- Ta3SeCl7 (space group P3m1): r²SCAN+rVV10 exfoliation energy 14.5 meV/Å², exfoliation energy 53 meV/atom, layer step in vacuum level 0.71 eV, layer thickness between outermost nuclei 3.51 Å, layer strain when freed 0.0 %
- Sc3Se4 (space group R-3m): r²SCAN+rVV10 exfoliation energy 17.3 meV/Å², exfoliation energy 32 meV/atom, exfoliation energy from a better stacking 18.7 meV/Å², layer states at Fermi level 0.30 per eV per atom, layer work function 5.21 eV
- CuI (space group P3m1): r²SCAN+rVV10 exfoliation energy 16.2 meV/Å², exfoliation energy 59 meV/atom, layer ionisation energy 4.92 eV, layer electron affinity 2.34 eV
- PtPdSe4 (space group P2/m): r²SCAN+rVV10 exfoliation energy 25.2 meV/Å², exfoliation energy 102 meV/atom, layer ionisation energy 5.84 eV
- Ag3ThBr8 (space group R-3m): r²SCAN+rVV10 exfoliation energy 12.7 meV/Å², exfoliation energy 60 meV/atom, layer states at Fermi level 0.50 per eV per atom, layer work function 6.67 eV
- PdGeSe4 (space group P2/m): r²SCAN+rVV10 exfoliation energy 19.1 meV/Å², exfoliation energy 72 meV/atom, exfoliation energy from a better stacking 24.3 meV/Å², layer ionisation energy 5.81 eV
- silicon ditelluride (space group P-3m1): r²SCAN+rVV10 exfoliation energy 18.6 meV/Å², exfoliation energy 77 meV/atom, layer states at Fermi level 0.52 per eV per atom, layer work function 5.07 eV, layer thickness between outermost nuclei 3.21 Å
- HfZrSeS5 (space group Pm): r²SCAN+rVV10 exfoliation energy 19.9 meV/Å², exfoliation energy 46 meV/atom, exfoliation energy from a better stacking 20.8 meV/Å²